The (1 0 0) surface of YAu4 in C2/m (10.0 Å thick layer) was studied in DFT (LDA), where its workfunction equals 4.79 eV.
The (110) surface of Pd3Se in I-4 (14.3 Å film) was studied in DFT-PBEsol, where its workfunction equals 4.67 eV.
The (1 0 0) surface of TaW5Mo in Fmm2 (7.9 Å thick layer) was studied in DFT-HSE06, where its workfunction equals 4.15 eV.
The (1 1 0) surface of L21 MnPd2In (8.9 Å thick layer) was studied in DFT-r2SCAN, where its workfunction equals 4.48 eV.
The (1 1 0) surface of Sc2RhZn in Fm-3m (11.5 Å thick layer) was studied in DFT-PBEsol, where its workfunction equals 3.69 eV.
A (110) film of La5AgZn4 (about 8 Å thick, with Li for the outermost Ag) was studied in SOGGA, where its workfunction equals 3.12 eV.
The (1 1 0) surface of GaSnBi in I4mm (12.2 Å thick layer) was studied in r²SCAN+SOC, where its workfunction equals 4.07 eV.
A (0001)-oriented film of Sc4Co2Au (about 14 Å thick, orientation given in the ordered crystal's axes, with zirconium in place of the outermost scandium) was studied in rev-vdW-DF2, where its workfunction equals 2.92 eV.
The (1 1 0) surface of TiV2Mo in F-43m (8.6 Å thick layer) was studied in DFT-PBEsol, where its workfunction equals 4.64 eV.
Within DFT-r2SCAN, the (1 0 0) surface of CaPt2AlGe in P4/nmm (4.1 Å thick layer) is found to have a workfunction of 3.60 eV.
Within DFT-HSE06, the (11-20) surface of Hf2AlC MAX phase (8.1 Å thick layer) is found to have a workfunction of 3.14 eV.
Within DFT-HSE06, the (11-20) surface of Ti4GaGeN2 in P-6m2 (7.5 Å thick layer) is found to have a workfunction of 3.39 eV.
Within DFT-r2SCAN, the (1 1 0) surface of Pt3Sn2 in Pnma (8.9 Å thick layer) is found to have a workfunction of 4.73 eV.
Within TM, a (001)-oriented film of Ir6NiGa5 (slab thickness ca. 13 Å, Miller indices {110} in the underlying cubic lattice, In substitution at the outermost Ga positions) (remark: doubtful) is found to have a workfunction of 4.64 eV.
Within DFT-HSE06, the (1 1 0) surface of Fe5Pt4Pd in P4/mmm (5.7 Å thick layer) is found to have a workfunction of 4.73 eV.
A 2D sheet of Ge2SbSe3 in P2_1/m (number of layers: 2) was studied in DFT (LDA), where its workfunction equals 4.99 eV.
The (0 1 0) surface of Y6CSe3S2 in C2/m (5.8 Å thick layer) was studied in DFT-r2SCAN, where its workfunction equals 2.64 eV.
A (100)-oriented film of Ni3Ge (thickness ~9 Å, Ru replacing the outermost Ni atoms) was studied in DFT-r2SCAN, where its workfunction equals 4.87 eV.
Within DFT-HSE06, the (0 1 0) surface of Au2GeBi2 in P-1 (18.0 Å thick layer) is found to have a workfunction of 4.11 eV.
The (100) surface of CaRhSi in P4/nmm (10.2 Å film) was studied in rev-vdW-DF2, where its workfunction equals 3.47 eV.
The (101) surface of ScTi2Ga4 in I4/mmm (12.5 Å film) was studied in r²SCAN+SOC, where its workfunction equals 4.54 eV.
Within optB88-vdW, a (010)-oriented film of MoPt2Si2Ge (about 9 Å thick, orientation given in the ordered crystal's axes, with vanadium in place of the outermost silicon) is found to have a workfunction of 3.91 eV.
The (0 1 0) surface of IrCoNiAl3 in Amm2 (8.2 Å thick layer) was studied in DFT-PBEsol, where its workfunction equals 4.99 eV.
The (1 0 0) surface of Co2Zn2Ga in P4/mbm (5.9 Å thick layer) was studied in AM05, where its workfunction equals 3.89 eV.
Within HISS, the (1 0 0) surface of Zr2AuGe2 in P4/mbm (13.6 Å thick layer) is found to have a workfunction of 3.59 eV.
Within HISS, the (0 0 1) surface of Ti5VRh6 in Immm (12.1 Å thick layer) is found to have a workfunction of 4.33 eV.
Within N12, the (1 0 0) surface of NiSn4 in P4/nbm (12.5 Å thick layer) is found to have a workfunction of 3.80 eV.
The (100) surface of Ca2Ir2Ga in Immm (4.0 Å film) was studied in DFT-r2SCAN, where its workfunction equals 3.38 eV.
The (11-20) surface of MgScCu2Ga2 in P-3m1 (10.6 Å thick layer) was studied in DFT-HSE06, where its workfunction equals 4.17 eV.
Within DFT-r2SCAN, the (110) surface of Y5Cu4Ga in P4/mmm (7.3 Å film) is found to have a workfunction of 3.33 eV.
Within BEEF-vdW, the (101) surface of Nb2WSi2 in P4/mbm (9.3 Å film) is found to have a workfunction of 4.23 eV.
Within DFT-PBEsol, the (100) surface of Ca3Pt2Au in Cmmm (4.9 Å film) (remark: doubtful) is found to have a workfunction of 2.73 eV.